Simulation summary

| Compound | Symmetry | System | Functional | Remark | Result |
|---|---|---|---|---|---|
| Ge<sub>2</sub>LaNbO<sub>8</sub> | I-4, tetragonal | neutral Ge vacancy defect (site 2 of 2), 60-atom simulation cell | DFT (r2SCAN) | - | net spin moment of the cell 4 μB; largest spin moment on one atom 0.513 μB |
| MnMoP<sub>2</sub> | P6<sub>3</sub>/mmc, hexagonal | neutral Mn on the P site, 32-atom simulation cell | DFT (r2SCAN) | doubtful: this method may have relaxed the cell to another structure than the given one | net spin moment of the cell 23.15 μB; largest spin moment on one atom 3.731 μB |
| Pd7Ni | Fm-3m | neutral H interstitial, 32-atom cell | DFT (r2SCAN) | doubtful | net spin moment of the cell 12.98 μB |
| IrAlF6 | R-3 | neutral Al vacancy, 32-atom cell | DFT (PBEsol) | - | net spin moment of the cell 3 μB; largest spin moment on one atom 0.469 μB |
| beta-InSe | - | Ru dopant on an In site, 1 of 16 replaced | HSE06+D3(BJ) | doubtful | net spin moment of the cell 0.500 μB; largest spin moment on one atom 0.454 μB |
| Ba<sub>2</sub>La<sub>2</sub>O<sub>12</sub>W<sub>2</sub>Zn | R-3, rhombohedral | neutral La vacancy defect, 38-atom simulation cell | DFT (r2SCAN) | - | net spin moment of the cell 3 μB; largest spin moment on one atom 0.758 μB |
| Br<sub>6</sub>HfV | P-31m, trigonal | neutral Hf self-interstitial, 24-atom simulation cell | CAM-B3LYP | - | net spin moment of the cell 7 μB; largest spin moment on one atom 2.578 μB |
| spinel GeNi<sub>2</sub>O<sub>4</sub> | - | Nb dopant on a Ge site, 1 of 4 replaced | DFT (r2SCAN) | - | net spin moment of the cell 15.02 μB; largest spin moment on one atom 1.651 μB |
| Ir<sub>2</sub>Pt | Cmcm, orthorhombic | Co dopant on a Pt site, 1 of 12 replaced | DFT (PBEsol) | doubtful | net spin moment of the cell 1.936 μB |
| MgS<sub>3</sub>Zn<sub>2</sub> | P6<sub>3</sub>mc, hexagonal | Cl dopant on a S site (next to 3 Mg and 1 Zn), with 16.7% chlorine | PBEsol+D3 | doubtful: the k-mesh, or the interpolation on it, may be too coarse | net spin moment of the cell 0.225 μB; largest spin moment on one atom 0.023 μB |
| CoFe<sub>9</sub>MnPt | P4mm, tetragonal | Al dopant on a Fe site (site 2 of 6), 1 of 18 replaced | DFT (r2SCAN) | doubtful | net spin moment of the cell 58.54 μB |
| beta-Ge<sub>3</sub>N<sub>4</sub> | P6<sub>3</sub>/m, hexagonal | Ag dopant on a Ge site, with 5.56% silver | DFT (PBEsol) | - | net spin moment of the cell 1 μB; largest spin moment on one atom 0.316 μB |
| Ra2ZrSnO6 | Fm-3m | Rb substituting for Ra, 1 in 8 | DFT (PBEsol) | doubtful | net spin moment of the cell 1 μB |
| K<sub>2</sub>Se<sub>3</sub>Sn | P-1, triclinic | neutral K vacancy defect (6-fold site), 36-atom simulation cell | DFT (r2SCAN) | - | net spin moment of the cell 1 μB; largest spin moment on one atom 0.304 μB |
| Br<sub>6</sub>KNa<sub>2</sub>Sc | R3, rhombohedral | Zr dopant on a Sc site, 1 of 4 replaced | DFT (r2SCAN) | - | net spin moment of the cell 1 μB; largest spin moment on one atom 0.707 μB |
| KNaO<sub>6</sub>Ru<sub>2</sub> | C2/c, monoclinic | Li dopant on a Na site, with 25% lithium | DFT (r2SCAN) | not the ground state | net spin moment of the cell 8 μB; largest spin moment on one atom 0.482 μB |